Computed values

r2SCAN+rVV10 gives cubic FePdSb6 (space group Pn-3, no. 201) a total magnetic moment per atom of 0.0 Bohr magnetons per atom.
r²SCAN gives cubic Sc6Ni8Ir8Si7 (space group Fm-3m, no. 225) an incompressibility of 198 GPa.